First-principles data

| Crystal | Space group | Case | Functional | Remark | Result |
|---|---|---|---|---|---|
| anatase TiO2 with 2 La for Ti and 2 F for O in 8 formula units | - | lowest arrangement found, stress-free, space group P-1 | HSE06 on r2SCAN+rVV10 geometries | not checked against measurements; the anatase cell is partly reconstructed | computed bandgap energy 4.03 eV |
| monoclinic hafnium dioxide | - | point defect Se_{O}, Wyckoff position 4e, coordinated by 3 Hf and 1 O at an average distance of 2.19 Å | DFT-r2SCAN | - | selenium Bader net charge at a total defect charge of +6 1.95 e; selenium Bader net charge at a total defect charge of +4 0.89 e; selenium Bader net charge at a total defect charge of +2 -0.11 e; selenium Bader net charge at a total defect charge of 0 -1.06 e; selenium Bader net charge at a total defect charge of -2 -1.19 e |
| amorphous In-Ga-Zn oxide (In:Ga:Zn = 3:1:2) | - | O atom (bonded to 2 In and 2 Zn; to 2 In and 1 Zn without the defect; 3.93 Å from the defect) at interstitial H (charge +1; as a hydroxyl; nearest metals Zn at 2.3 Å, Zn at 2.3 Å, In at 2.6 Å, In at 2.9 Å and In at 3.0 Å) | HSE06 on r2SCAN geometries | such values missed their lab check; a learned potential made the glass | ¹⁷O C_Q -2.68 MHz |
| clean Ru(0001) | - | RuO4 adsorbed on a full inhibitor layer of ethanethiol (bound by EtSH → C2H5S* + ½ H2; 6.3 per nm²), less one molecule per cell,, A = 1.57 nm² per cell | transition-state theory on rev-vdW-DF2//r2SCAN+rVV10 | not checked against measurements; its electronic state is in doubt; the inhibitors move aside, over an unknown barrier; with estimated vibrations | activation energy for molecular desorption from the Arrhenius equation at 250 °C 2.74 eV; log10 of the molecular desorption rate constant in s⁻¹ at 150 °C -14.9; log10 of the molecular desorption rate constant in s⁻¹ at 250 °C -8.7; log10 of the molecular desorption rate constant in s⁻¹ at 350 °C -4.4 |
| bare GaAs(110) | - | O atom (in O2; bonded to O, and to As and Ga of the surface) of reacted O3 (split into O2 (on As and Ga) and O (on Ga)), coverage 0.74 per nm² | r2SCAN ΔSCF on r2SCAN+rVV10 geometries | its lab check passed, but had no case like this; other products may be lower; less sure, as electrons probably drifted into a level that the hole pulls down | O 1s binding energy (referenced to the vacuum level of the adsorbate-free surface, calibrated to one measured line) 537.59 eV |
| SiH2Br2* → SiH2Br* + Br* on Mo(110) | - | - | RPBE//rev-vdW-DF2 | it probably has a faster way to split; further bonds break past the saddle | forward barrier E_a,fwd, referenced to the adsorbed reactant 0.19 eV; E_TS relative to the gas-phase reactant -1.46 eV |
| an isolated pair of neutral O and Mo atoms | - | lowest electronic state found, spin-unrestricted | scalar-relativistic ωB97M-V | unlike r2SCAN's | net number of unpaired spins at a separation of 0.15 Å 0.00; net number of unpaired spins at a separation of 0.8 Å 0.00; net number of unpaired spins at a separation of 1.5 Å 2 |
| second transition state in the aqueous oxidation of the Si-Si bond of SiH2(OH)-Si(SiH3)2GeH3 (a cluster model of SiGe) by HO2⁻ | - | 3 further explicit waters, etchant at 1 mol/L, multistep oxidation; at this point: Si-O forms, Si-Si breaks, O-O breaks and H transfer | ωB97M-V/SMD//B3LYP-D4 | - | Wiberg bond order between the central Si and the leaving Si 0.60; IAO partial charge of the central Si 1.09 e; IAO charge on the leaving Si -0.18 e |
| the gas-phase reaction WO2Et2 → WO2Et + Et | - | - | a collision-limit estimate on ωB97M(2)//PBE0-D3(BJ) | not checked against measurements | log10 k_∞ (s⁻¹), upper bound, 200 °C -15.4; log10 k_∞ (s⁻¹), upper bound, 300 °C -9.3; log10 k_∞ (s⁻¹), upper bound, 400 °C -5.0 |
| oxidation of the Si-Si bond in the silicon cluster model SiF3-SiH3 by H2O2 in aqueous solution | - | extra explicit H2O: 3, etchant: 1 mol/L, reaction type: multistep oxidation | ωB97M-V/C-PCM//B3LYP-D4 | this method missed its lab check; the change with temperature is unreliable | log10 of the reaction rate per bond in 1/s from the Eyring equation at 80 °C with 1 M etchant 0.5 |
| (B, Lu)-codoped w-AlN with B on 16.7% and Lu on 16.7% of cation sites | - | fully relaxed, single Al32B8Lu8N48 SQS | DFT-HSE06 | - | ε_⊥(0) relative to c at fixed strain 9.91; static relative permittivity ε_r along c at constant strain 13.43 |
| overlayer of Al2O3 on (001)-oriented In0.5Ga0.5As terminated by arsenic atoms | - | model's 69 O atoms bonded to three Al in the amorphous Al2O3 in a stack | PBEsol on HSE06 geometries | atoms' shifts narrowly missed their lab check; one small model of the interface; the alloy is an ordered stand-in | average initial-state binding-energy shift ΔE_B of the O 1s level from its mean in the interior of the amorphous Al2O3 -0.02 eV; minimum O 1s binding-energy shift in the initial-state approximation, referenced to the mean line inside the amorphous Al2O3 layer -1.07 eV; highest initial-state O 1s binding energy shift with respect to the average inside the a-Al2O3 0.76 eV |
| reaction Ir(C2H4)2(Cp)* + O* → Ir(C2H4)2* + cyclo[CH(O)CHCHCHCH]* on Ir(111) | - | - | rev-vdW-DF2 | this method missed its lab check; only an estimate, as no saddle converged | energy barrier measured from the isolated adsorbed reactants 0.28 eV |
| amorphous In-Ga-Zn oxide (In:Ga:Zn = 1:3:2) | - | In atom (bonded to 5 O and 1 H; to 5 O without the defect; 1.91 Å from the defect) at interstitial H (charge -1; as H on metal; nearest metals Zn at 1.8 Å, In at 1.9 Å, Ga at 2.7 Å, In at 3.2 Å and Ga at 3.2 Å) | DFT-r2SCAN | such values missed their lab check, which had only other elements; a learned potential made the glass; usually not the lowest form at this charge | ¹¹⁵In C_Q 296 MHz; quadrupolar asymmetry parameter η_Q 0.38 |
| HfF4(100) | - | reaction HfI3* + F* → Hf vacancy + HfFI3(g) at a top Hf atom (originally bonded to 6 F), surface area of 1.52 nm² per cell | ωB97M-V//r2SCAN+rVV10 | not checked against measurements | energy change on desorption of the etch product 2.98 eV |
| (101) face of alpha-cristobalite SiO2 carrying 4.9 hydroxyls per square nanometre as single silanols | - | C atom (bonded to 3 H and C; 1.6 Å above the adsorbate-free surface's top heavy atom; one of 2 alike) of intact adsorbed GaEt3, areal coverage of 0.61 per square nanometer | HSE06 ΔSCF on r2SCAN+rVV10 geometries | not checked against measurements | C 1s XPS chemical shift vs. C bonded to 3 H and one C in gaseous TEGa -0.95 eV |
| amorphous mixed oxide of indium, gallium and zinc in the atomic proportions 1:2:1 | - | O atom (bonded to 2 Ga and 1 Zn; to 1 In and 2 Ga without the defect; 3.81 Å from the defect) at an O vacancy (charge +2; the missing O was bonded to 2 In and 1 Ga; nearest metals Ga at 2.0 Å, In at 2.0 Å, In at 2.9 Å, In at 3.4 Å and Ga at 3.5 Å) | DFT-r2SCAN | such values missed their lab check; a learned potential made the glass; includes a lasting rearrangement of the glass | ¹⁷O C_Q 3.70 MHz; quadrupolar asymmetry parameter η_Q 0.69 |
| the gas-phase ion-pair formation e⁻ + AuF → Au⁺ + F⁻ + e⁻ | - | - | B2GP-PLYP-D3(BJ)//ωB97X-D3(BJ) | not checked against measurements | reaction threshold energy from thermochemistry at 0 K 8.79 eV |
| gaseous AlHBr2 | - | 10 Pa in 100 Pa of N2 | unimolecular rate theory on ωB97M-V//PBE0-D3(BJ) | this method missed its lab check on main-group rates | log₁₀ of the overall single-step unimolecular decomposition rate (s⁻¹) at 100 °C -25.5; log₁₀ of the overall single-step unimolecular decomposition rate (s⁻¹) at 200 °C -17.7; log₁₀ of the overall single-step unimolecular decomposition rate (s⁻¹) at 300 °C -12.6; log₁₀ of the overall single-step unimolecular decomposition rate (s⁻¹) at 400 °C -9.1; T(k_tot = 0.01 s⁻¹) for one-step unimolecular decomposition 790 °C |
| Ge3 Ni5 | C2/c | DFT structure at the r2SCAN level, a axis longest and c shortest | LAK + Boltzmann transport with a constant mean free path | not checked against measurements | transverse orbital magnetoresistance ratio averaged over three axes for field times mean free path of 100 T nm 4.0 %; transverse orbital magnetoresistance ratio averaged over three axes for field times mean free path of 1000 T nm 86 %; longitudinal orbital MR (three-axis average, field × mean free path = 100 T nm) 2.1 %; longitudinal orbital MR (three-axis average, field × mean free path = 1000 T nm) 35 % |
| monoclinic HfO2(010) between W(110) electrodes with 5.6 more O per nm² | - | O atom (bonded to 1 Hf at 2.11 Å and 3 W at 2.12 to 2.18 Å; 2.8 Å from the defect's centre; 1.2 Å outside the electrode's outer plane) at a W vacancy (in the electrode's outer plane) in a stack | LAK ΔSCF on r2SCAN geometries | atoms' shifts narrowly missed their lab check; one small model of the interface | O 1s CLS vs. the same atom with the defect absent 0.89 eV |
| an extra Li atom in amorphous SnO2 | - | charge +1, Fermi level at mid-gap, mean over cells' lowest sites | DD-PBE0 on r2SCAN geometries | not checked against measurements; a learned potential made the glass | solution energy relative to a free lithium atom -6.20 eV |
| amorphous phase of InGaZnO4 (270 K/ps quench) | - | Zn atom (bonded to 5 O; 3.59 Å from the defect) at an O vacancy (charge 0; the missing O was bonded to 1 Ga and 2 Zn; nearest metals Ga at 1.5 Å, Zn at 1.7 Å, Zn at 1.9 Å, Ga at 2.7 Å and Ga at 2.7 Å) | DFT-r2SCAN | not checked against measurements; a learned potential made the glass; includes a lasting rearrangement of the glass; with the core hole its sign may differ | initial-state Zn 1s core-level binding energy shift relative to the Zn average in the defect-free film -0.01 eV; Zn 1s binding energy shift in the initial-state approximation, relative to the same atom without the defect 0.01 eV |
| SiO2-covered Si3N4 | - | Si atom (bonded to 3 N at 1.76 to 1.84 Å; 1.4 Å from the defect's centre; 1.3 Å into the amorphous Si3N4 from the interface) at an O vacancy (charge 0; 0.4 Å into the amorphous Si3N4 from the interface) in a stack | r2SCAN ΔSCF on HSE06 geometries | atoms' shifts narrowly missed their lab check; one small model of the interface; the frozen core made Si's shifts 12% too large in test molecules | Si 2p CLS vs. mean BE inside defect-free a-Si3N4 0.25 eV |
| gas-phase dissociative electron attachment e⁻ + EtSH → CH3CH2S⁻ + H | - | parent molecule: ethanethiol | PBE0-D3(BJ)//ωB97X-D3(BJ) | not checked against measurements | reaction threshold energy from thermochemistry at 0 K 1.78 eV |
| amorphous mixed oxide of indium, gallium and zinc in the atomic proportions 1:1:2 | - | O atom (bonded to 1 In and 2 Ga; 3.42 Å from the defect) at an O vacancy (charge +2; the missing O was bonded to 1 In, 1 Ga and 2 Zn; nearest metals Zn at 2.4 Å, In at 2.4 Å, Zn at 2.6 Å, Ga at 2.8 Å and Ga at 3.6 Å) | HSE06 on r2SCAN geometries | such values missed their lab check; a learned potential made the glass; includes a lasting rearrangement of the glass | ¹⁷O C_Q 4.65 MHz |
| B4 Hf1 Ir3 | P63/m | cell and coordinates from the r²SCAN meta-GGA | HSE06 + Boltzmann transport with a constant mean free path | the same calculation in r2SCAN missed its lab check; so anisotropic that a polycrystal's value can lie far from the mean | ordinary R_H (B ∥ a, B → 0, 295 K) -6.23 ×10⁻¹⁰ m³/C; low-field ordinary R_H (295 K, H ∥ c) 1.38 ×10⁻¹⁰ m³/C; direction-averaged ordinary low-field Hall coefficient R_H at 295 K (negative for electrons) -3.69 ×10⁻¹⁰ m³/C |
| isolated neutral Al–Y atom pair | - | classical trajectories on the repulsive branch of the lowest potential curve found, at the stated c.m. energy | scalar-relativistic LDA | not checked against measurements | MTCS at 100 eV 3.85 Å²; MTCS at 300 eV 2.15 Å²; MTCS at 1000 eV 1.03 Å²; MTCS at 3000 eV 0.479 Å² |
| the gas-phase dissociative ionization e⁻ + Ru(EtCp)Me(CO)2 → RuMe(CO)2⁺ + EtCp + 2 e⁻ | - | - | ωB97M-V//ωB97X-D3(BJ) | not checked against measurements | reaction threshold energy from thermochemistry at 0 K 11.35 eV |
| the gas-phase dissociative ionization e⁻ + RuF4 → RuF3 + F⁺ + 2 e⁻ | - | - | CCSD(T)//ωB97X-D3(BJ) | not checked against measurements | reaction threshold energy from thermochemistry at 0 K 20.83 eV |
| the reaction Al(N(CH3)2)Br* → Al(N(CH3)2)* + Br* on Al-terminated Al3Ti(110) | - | - | RPBE//rev-vdW-DF2 | this method puts whole depositions too far uphill | reaction energy with each species adsorbed separately 0.83 eV |
| amorphous form of GaF3 | - | reaction Ga(acac)* + F* + Sn(acac)2(g) → Ga(acac)2* + SnF(acac)(g) at a top Ga atom (originally bonded to 5 F), surface area of 1.39 nm² per cell | rev-vdW-DF2//r2SCAN+rVV10 | not checked against measurements; a state may be metastable; one site of one small amorphous model | reaction energy ΔE for taking up the ligand -0.35 eV |